First-principles data

We ran optB88-vdW//rev-vdW-DF2 on the surface reaction CF3C(O)2CHC(O)CF2O_ads → CF3C(O)2CHC(O)CFO_ads + F_ads on single-crystal Cu(111) (remark: not checked against measurements) and found that its reaction energy for separately adsorbed reactants and products is -0.67 eV.
When the reaction O-H* + Ru(dmpd)2 → O-Ru(dmpd)* + Hdmpd (Ru(dmpd)2 = bis(2,4-dimethylpentadienyl)ruthenium) on amorphous HfO2 surface bearing 6.7 OH groups per nm² (simulation cell cross-section 1.19 nm²) is calculated with optB88-vdW//r2SCAN+rVV10 (remark: not checked against measurements; one patch of a glass that a learned potential made), the adsorbed-product state energy with respect to the isolated reactants is -0.67 eV, the overall reaction energy, separated reactants to separated products is 0.16 eV and the desorption energy of the gaseous by-product is 0.83 eV.
We ran ωB97M-V//r2SCAN+rVV10 on the reaction C4H12NSi* + H2O → C4H13NOSi + H* at a full inhibitor layer of bis(dimethylamino)dimethylsilane (bound by SiMe2(NMe2)2 + H* → SiC4H12N* + C2H7N; 1.8 per nm²) on amorphous Al2O3 surface bearing 7.2 OH groups per nm² (simulation cell cross-section 1.11 nm²) (remark: r2SCAN+rVV10 missed its lab check on layers' densities and losses; one patch of a glass that a learned potential made; the slab has a lower form) and found that its adsorbed-product state energy with respect to the isolated reactants is 0.39 eV, its overall reaction energy, separated reactants to separated products is 1.24 eV, its overall reaction energy, separated reactants to separated products (annealed surface) is 1.06 eV and its desorption energy of the gaseous by-product is 0.85 eV.
When the reaction MoOCl4 → MoOCl3* + Cl* on Ru(0001) with O adatoms occupying 25% of the hcp hollow sites in a (2×2) array (simulation cell cross-section 1.01 nm²) is calculated with r2SCAN+rVV10 (remark: not checked against measurements), the annealed-surface reaction energy, separated reactants to adsorbed products is -4.34 eV.
When the reaction CoCp2 → C10H9Co* + H* (by C-H scission; CoCp2 = bis(cyclopentadienyl)cobalt) on clean tungsten (110) surface (simulation cell cross-section 1.13 nm²) is calculated with optB88-vdW//r2SCAN+rVV10 (remark: not checked against measurements), the adsorbed-product state energy with respect to the isolated reactants is -2.41 eV.
When the reaction Zr(CH2)(CH3)* → Zr(CH3)* + CH2* on Si-terminated ZrSi2(021) (axes c < a < b) is calculated with rev-vdW-DF2 (remark: this method puts whole depositions too far uphill), the reaction energy for separately adsorbed reactants and products is 0.32 eV.
We ran optB88-vdW//rev-vdW-DF2 on the reaction Mo(EtCp)* → Mo(cyclo[C(CHCH3)CHCHCHCH])* + H* on Mo(110) (remark: this method puts whole depositions too far uphill) and found that its reaction energy for separately adsorbed reactants and products is -0.54 eV.
We ran optB88-vdW//rev-vdW-DF2 on the reaction (EtCp)* + O* → cyclo[C(CHCH3)CHCHCHCH]* + OH* on Rh(211) (remark: not checked against measurements) and found that its reaction energy for separately adsorbed reactants and products is -0.44 eV.
When the decomposition of CH2* into CH* and H* over the Mo/Si-terminated (110) facet of MoSi2 in its tetragonal phase is calculated with rev-vdW-DF2 (remark: not checked against measurements), the reaction energy for separately adsorbed reactants and products is -0.51 eV.
We ran r2SCAN on r2SCAN+rVV10 geometries on the reaction Si-O + HF → Si-F + H-O of one molecule with one Si-O bond in borophosphosilicate glass with three B and two P to 14 Si (modelled as Si28B6P4O75) (lowest found in a search over such bonds) (remark: the same calculation in r2SCAN+rVV10 missed its lab check on reaction energies; the glass is a bond-switching model) and found that its reaction energy relative to the gas-phase molecule and the pristine glass (negative = exothermic) is -0.62 eV.
When the reaction Mo(NMe2)4 → C8H23MoN4* + H* (by C-H scission, on the surface's metal atoms; Mo(NMe2)4 = tetrakis(dimethylamido)molybdenum) at a full inhibitor layer of bis(dimethylamino)dimethylsilane (bound by SiMe2(NMe2)2 → SiC4H12N* + C2H6N*; 1.1 per nm²) on clean TiN(100) (simulation cell cross-section 1.78 nm²) is calculated with optB88-vdW//r2SCAN+rVV10 (remark: not checked against measurements; its electronic state is in doubt; other bonds change too), the adsorbed-product state energy with respect to the isolated reactants is -0.14 eV.
We ran HSE06-D3(BJ)//r2SCAN+rVV10 on the etch step (*Si)GeH2Cl → *SiCl + GeH2(g) (GeH2 leaving) on Si(111) terminated with one H per outermost Si atom (1.15 nm^2 surface supercell) (remark: r2SCAN+rVV10 missed its lab check on desorption) and found that its energy change of reaction through to fully separated products is 2.07 eV.
We ran optB88-vdW//rev-vdW-DF2 on Al–amidinate cleavage in adsorbed [MeC(NMe)2]AlCl yielding surface-bound AlCl and MeC(NMe)2 fragments on Al/Ir-terminated IrAl(110) (Me-amd: N,N'-dimethylacetamidinate) (remark: this method puts whole depositions too far uphill) and found that its reaction energy for separately adsorbed reactants and products is 0.26 eV.
When the reaction O-[C3H9Si]* + HfCl4 → O-HfCl3* + [C3H9Si]Cl at a full inhibitor layer of (dimethylamino)trimethylsilane (bound by SiMe3(NMe2) + H* → SiC3H9* + C2H7N; 3.4 per nm²) on amorphous TiO2 surface bearing 4.1 OH groups per nm² (simulation cell cross-section 1.46 nm²) is calculated with ωB97M-V//r2SCAN+rVV10 (remark: not checked against measurements; one patch of a glass that a learned potential made), the overall reaction energy, separated reactants to separated products is -0.64 eV.
When the reaction Ta(NH3)Br3* → Ta(NH3)Br2* + Br* on N-terminated ε-TaN(10-11) is calculated with rev-vdW-DF2 (remark: this method puts whole depositions too far uphill), the reaction energy for separately adsorbed reactants and products is -0.48 eV.
When H atom transfer from adsorbed CH3CH2CH3 to the Si-terminated CoSi2(111) surface, leaving CH3CH2CH2* is calculated with rev-vdW-DF2 (remark: not checked against measurements), the reaction energy for separately adsorbed reactants and products is -0.09 eV.